{"formula": "Mo3Al2GeSi3", "sg": "C2", "xc": "r2SCAN", "elastic constant (C46) [GPa]": -3.9}
{"formula": "Sc3ZrP3", "sg": "P213", "xc": "r2SCAN", "elastic constant (C11) [GPa]": 226, "elastic constant (C12) [GPa]": 59.6, "elastic constant (C44) [GPa]": 48.9}
{"formula": "chalcopyrite In0.5Ga0.5P", "xc": "r2SCAN", "elastic constant (C11) [GPa]": 119, "elastic constant (C12) [GPa]": 57.0, "elastic constant (C13) [GPa]": 57.4, "elastic constant (C33) [GPa]": 115, "elastic constant (C44) [GPa]": 57.6, "elastic constant (C66) [GPa]": 57.4}
{"formula": "Mn2TiF8", "sg": "C2/m", "xc": "r2SCAN+U", "elastic constant (C44) [GPa]": 18.9, "elastic constant (C55) [GPa]": 21.0, "elastic constant (C66) [GPa]": 13.4, "elastic constant (C15) [GPa]": -37.1, "elastic constant (C25) [GPa]": -7.5, "elastic constant (C35) [GPa]": -21.8}
{"formula": "LaPdCu2Ga2", "sg": "Cmmm", "xc": "r2SCAN", "elastic constant (C44) [GPa]": 47.7, "elastic constant (C55) [GPa]": 50.5, "elastic constant (C66) [GPa]": 41.2}
{"formula": "Zn2TiO4", "sg": "Imma", "xc": "r2SCAN", "elastic constant (C44) [GPa]": 84.5, "elastic constant (C55) [GPa]": 79.7, "elastic constant (C66) [GPa]": 39.2}
{"formula": "Cs2Ti5O11", "sg": "C2/m", "xc": "r2SCAN", "elastic constant (C46) [GPa]": -17.5}
{"formula": "Ca3MnO4", "sg": "C2/m", "xc": "r2SCAN+U", "elastic constant (C11) [GPa]": 229, "elastic constant (C12) [GPa]": 72.2, "elastic constant (C13) [GPa]": 72.3, "elastic constant (C22) [GPa]": 228, "elastic constant (C23) [GPa]": 78.0, "elastic constant (C33) [GPa]": 223}
{"formula": "SrMg5Sn2", "sg": "Immm", "xc": "r2SCAN", "elastic constant (C44) [GPa]": 25.0, "elastic constant (C55) [GPa]": 33.1, "elastic constant (C66) [GPa]": 24.7}
{"formula": "Y6N3SeS2", "sg": "C2/m", "xc": "r2SCAN", "elastic constant (C44) [GPa]": 102, "elastic constant (C55) [GPa]": 76.2, "elastic constant (C66) [GPa]": 70.3, "elastic constant (C15) [GPa]": 15.5, "elastic constant (C25) [GPa]": -5.9, "elastic constant (C35) [GPa]": -8.1}
{"formula": "Ag(BF4)2", "sg": "C2/m", "xc": "r2SCAN+rVV10", "remark": "elastically unstable", "elastic constant (C11) [GPa]": 67.0, "elastic constant (C12) [GPa]": 28.6, "elastic constant (C13) [GPa]": 17.7, "elastic constant (C22) [GPa]": 102, "elastic constant (C23) [GPa]": 26.7, "elastic constant (C33) [GPa]": 28.6}
{"formula": "Bi6MgO4(PO4)4", "sg": "P-1", "xc": "r2SCAN", "elastic constant (C45) [GPa]": 12.0, "elastic constant (C46) [GPa]": 3.9, "elastic constant (C56) [GPa]": 5.7}
{"formula": "Li13P4N10Br3", "sg": "Fm-3m", "xc": "r2SCAN", "elastic constant (C11) [GPa]": 172, "elastic constant (C12) [GPa]": 17.5, "elastic constant (C44) [GPa]": 26.0}
{"formula": "BaSc2S4", "sg": "Cmcm", "xc": "r2SCAN", "elastic constant (C11) [GPa]": 132, "elastic constant (C12) [GPa]": 44.2, "elastic constant (C13) [GPa]": 41.0, "elastic constant (C22) [GPa]": 108, "elastic constant (C23) [GPa]": 58.1, "elastic constant (C33) [GPa]": 115}
{"formula": "Ca8AuP5", "sg": "I-4", "xc": "r2SCAN", "elastic constant (C11) [GPa]": 102, "elastic constant (C12) [GPa]": 19.6, "elastic constant (C13) [GPa]": 22.4, "elastic constant (C33) [GPa]": 112, "elastic constant (C44) [GPa]": 26.9, "elastic constant (C66) [GPa]": 20.4}
{"formula": "SrPt2InSb", "sg": "P21/m", "xc": "r2SCAN", "elastic constant (C46) [GPa]": -7.5}
{"formula": "Ba3SrTa2O9", "sg": "P-3m1", "xc": "r2SCAN", "elastic constant (C11) [GPa]": 217, "elastic constant (C12) [GPa]": 77.0, "elastic constant (C13) [GPa]": 76.5, "elastic constant (C33) [GPa]": 123, "elastic constant (C44) [GPa]": 68.2, "elastic constant (C14) [GPa]": -12.8}
{"formula": "Cu2PdF6", "sg": "C2/c", "xc": "r2SCAN", "elastic constant (C46) [GPa]": 2.9}
{"formula": "La2MoTe3O12", "sg": "Pnma", "xc": "r2SCAN", "elastic constant (C44) [GPa]": 19.7, "elastic constant (C55) [GPa]": 24.5, "elastic constant (C66) [GPa]": 25.8}
{"formula": "K2NaInAs2", "sg": "Ibam", "xc": "r2SCAN+rVV10", "elastic constant (C44) [GPa]": 10.3, "elastic constant (C55) [GPa]": 22.5, "elastic constant (C66) [GPa]": 12.8}
{"formula": "β-Sr2SiO4", "sg": "P21/c", "xc": "r2SCAN", "elastic constant (C11) [GPa]": 147, "elastic constant (C12) [GPa]": 51.7, "elastic constant (C13) [GPa]": 57.7, "elastic constant (C22) [GPa]": 198, "elastic constant (C23) [GPa]": 54.8, "elastic constant (C33) [GPa]": 159}
{"formula": "Ti2PtCu2AuZn2", "sg": "P-4m2", "xc": "r2SCAN", "elastic constant (C11) [GPa]": 239, "elastic constant (C12) [GPa]": 85.4, "elastic constant (C13) [GPa]": 156, "elastic constant (C33) [GPa]": 168, "elastic constant (C44) [GPa]": 74.8, "elastic constant (C66) [GPa]": 10.0}
{"formula": "HfMnCo2", "sg": "Fm-3m", "xc": "r2SCAN", "elastic constant (C11) [GPa]": 246, "elastic constant (C12) [GPa]": 127, "elastic constant (C44) [GPa]": 102}
{"formula": "C10H6I2", "sg": "Cc", "xc": "r2SCAN+rVV10", "elastic constant (C44) [GPa]": 12.0, "elastic constant (C55) [GPa]": 8.3, "elastic constant (C66) [GPa]": 3.5, "elastic constant (C15) [GPa]": -5.7, "elastic constant (C25) [GPa]": 4.5, "elastic constant (C35) [GPa]": -1.3}
{"formula": "BaTe2", "sg": "C2/c", "xc": "r2SCAN+rVV10", "elastic constant (C44) [GPa]": 18.9, "elastic constant (C55) [GPa]": 6.1, "elastic constant (C66) [GPa]": 13.0, "elastic constant (C15) [GPa]": 1.7, "elastic constant (C25) [GPa]": 4.1, "elastic constant (C35) [GPa]": 1.3}
{"formula": "Ni2PdAsTe", "sg": "P21/m", "xc": "r2SCAN", "elastic constant (C44) [GPa]": 23.2, "elastic constant (C55) [GPa]": 28.0, "elastic constant (C66) [GPa]": 40.7, "elastic constant (C15) [GPa]": -1.8, "elastic constant (C25) [GPa]": 15.7, "elastic constant (C35) [GPa]": 11.8}
{"formula": "Ag2SbTe5", "sg": "P-1", "xc": "r2SCAN+rVV10", "elastic constant (C24) [GPa]": 0.7, "elastic constant (C25) [GPa]": 0.1, "elastic constant (C26) [GPa]": -1.2, "elastic constant (C34) [GPa]": -0.7, "elastic constant (C35) [GPa]": -0.2, "elastic constant (C36) [GPa]": -0.8}
{"formula": "FeSeS", "sg": "P21/c", "xc": "r2SCAN", "elastic constant (C46) [GPa]": -18.3}
{"formula": "La2Y3In4", "sg": "P21/c", "xc": "r2SCAN", "elastic constant (C44) [GPa]": 34.4, "elastic constant (C55) [GPa]": 37.6, "elastic constant (C66) [GPa]": 38.2, "elastic constant (C15) [GPa]": -4.3, "elastic constant (C25) [GPa]": -2.3, "elastic constant (C35) [GPa]": -1.3}
{"formula": "Ti3Pd2Al3", "sg": "Immm", "xc": "r2SCAN", "elastic constant (C44) [GPa]": 99.9, "elastic constant (C55) [GPa]": 93.5, "elastic constant (C66) [GPa]": 83.9}
{"formula": "Sc4Rh7Ge6", "sg": "Im-3m", "xc": "r2SCAN", "elastic constant (C11) [GPa]": 283, "elastic constant (C12) [GPa]": 107, "elastic constant (C44) [GPa]": 96.2}
{"formula": "ordered SrMg0.25Zn0.75", "sg": "P4/mmm", "xc": "r2SCAN", "elastic constant (C11) [GPa]": 48.7, "elastic constant (C12) [GPa]": 9.4, "elastic constant (C13) [GPa]": 16.9, "elastic constant (C33) [GPa]": 41.2, "elastic constant (C44) [GPa]": 20.1, "elastic constant (C66) [GPa]": 12.5}